Simulation summary

| Compound | Case | Theory | Energy of formation [eV/atom] |
|---|---|---|---|
| B11 ZrAg | - | LDA | -0.2 |
| BiP | free-standing 2D crystal | PBEsol | 0.2 |